DFT results

formula, symmetry, theory, remark, result
YOCl, R-3m, r2SCAN+rVV10, -, max. phonon frequency 580 cm^-1; frequency of the highest longitudinal optical (LO) mode at the Γ point 580 cm^-1; ⟨ωph⟩ 267 cm^-1; Debye temp. (from avg. phonon frequency) 512 K; largest phonon DOS gap 24 cm^-1; energy of zero-point lattice vibrations 49.7 meV per atom
C8H20Cu3N2O14P4, No. 2, r2SCAN+rVV10, -, max. phonon frequency 3313 cm^-1; frequency of the highest longitudinal optical (LO) mode at the Γ point 3313 cm^-1; ⟨ωph⟩ 1027 cm^-1; Debye temp. (from avg. phonon frequency) 1970 K; largest phonon DOS gap 1199 cm^-1; energy of zero-point lattice vibrations 190.9 meV per atom
Be1 Te2 Zn1, No. 115, r2SCAN+rVV10, -, max. phonon frequency 484 cm^-1; frequency of the highest longitudinal optical (LO) mode at the Γ point 484 cm^-1; ⟨ωph⟩ 199 cm^-1; Debye temp. (from avg. phonon frequency) 383 K; largest phonon DOS gap 152 cm^-1; energy of zero-point lattice vibrations 37.1 meV per atom
O29 Ta12, No. 12, DFT (r2SCAN), "may be too low, without LO-TO splitting", max. phonon frequency 1038 cm^-1
Ag1 S4 Sc1 Zr1, No. 74, DFT (r2SCAN), -, max. phonon frequency 374 cm^-1; frequency of the highest longitudinal optical (LO) mode at the Γ point 368 cm^-1; ⟨ωph⟩ 202 cm^-1; Debye temp. (from avg. phonon frequency) 387 K; largest phonon DOS gap 0 cm^-1; energy of zero-point lattice vibrations 37.5 meV per atom
La1 Se3 Y1, No. 62, r2SCAN+rVV10, -, max. phonon frequency 237 cm^-1; frequency of the highest longitudinal optical (LO) mode at the Γ point 237 cm^-1; ⟨ωph⟩ 131 cm^-1; Debye temp. (from avg. phonon frequency) 251 K; largest phonon DOS gap 0 cm^-1; energy of zero-point lattice vibrations 24.4 meV per atom
BaTi4(PO4)6, R-3, DFT (r2SCAN), -, max. phonon frequency 1239 cm^-1; frequency of the highest longitudinal optical (LO) mode at the Γ point 1238 cm^-1; ⟨ωph⟩ 496 cm^-1; Debye temp. (from avg. phonon frequency) 952 K; largest phonon DOS gap 305 cm^-1; energy of zero-point lattice vibrations 92.3 meV per atom
Au1 O2 Rh1, No. 194, DFT (r2SCAN), -, max. phonon frequency 668 cm^-1; frequency of the highest longitudinal optical (LO) mode at the Γ point 668 cm^-1; ⟨ωph⟩ 354 cm^-1; Debye temp. (from avg. phonon frequency) 678 K; largest phonon DOS gap 79 cm^-1; energy of zero-point lattice vibrations 65.8 meV per atom